Simulation summary

1. Sr4LaMn5O13 (#6): r2SCAN+U electron effective mass m* 1.40 mₑ
2. Ca3Cr2Si4O14 (C2/c): r2SCAN+U electron effective mass m* 14.00 mₑ